DFT results

## V_O+H complex in a-InTiO with In:Ti = 5:1
HISS results
remark: a learned potential made the glass; not checked against measurements; leaves out levels buried in the valence band; some of its traps are shallow in r2SCAN, and may ionise in a larger cell
standard deviation over sites of the filled Kohn-Sham defect level (charge -1): 0.26 eV

## O-vacancy defect in an a-In-Al-O film composition of In:Al = 2:1 (atomic)
HSE06 results
remark: a learned potential made the glass; probably too shallow; leaves out levels buried in the valence band; some of its traps are shallow in r2SCAN, and may ionise in a larger cell
standard deviation over sites of the filled Kohn-Sham defect level (charge 0): 0.36 eV

## oxygen vacancy in amorphous In–Ga–Sn–O (In:Ga:Sn = 1:1:1)
HSE06 (relaxed in HSE06) results
remark: a learned potential made the glass; probably too shallow; leaves out levels buried in the valence band; some of its traps are shallow in r2SCAN, and may ionise in a larger cell
standard deviation over sites of the filled Kohn-Sham defect level (charge 0): 0.29 eV

## oxygen vacancy in amorphous In–Sn–Zn–O (In:Sn:Zn = 4:1:1)
HSE06 results
remark: a learned potential made the glass; probably too shallow; leaves out levels buried in the valence band; some of its traps are shallow in r2SCAN, and may ionise in a larger cell
standard deviation over sites of the filled Kohn-Sham defect level (charge 0): 0.40 eV

## V_O+H complex in a-InScO with In:Sc = 5:1
HISS results
remark: a learned potential made the glass; not checked against measurements; leaves out levels buried in the valence band; some of its traps are shallow in r2SCAN, and may ionise in a larger cell
standard deviation over sites of the filled Kohn-Sham defect level (charge -1): 0.38 eV

## an O vacancy holding one H in amorphous In-Si-Zn oxide (In:Si:Zn = 3:1:2)
DD-PBE0 results
remark: a learned potential made the glass; not checked against measurements; leaves out levels buried in the valence band; some of its traps are shallow in r2SCAN, and may ionise in a larger cell
standard deviation over sites of the filled Kohn-Sham defect level (charge -1): 0.35 eV

## an O vacancy holding one H in amorphous In-Zn oxide (In:Zn = 1:5)
r2SCAN results
remark: a learned potential made the glass; not checked against measurements; leaves out levels buried in the valence band; some of its traps are shallow in r2SCAN, and may ionise in a larger cell
standard deviation over sites of the filled Kohn-Sham defect level (charge -1): 0.30 eV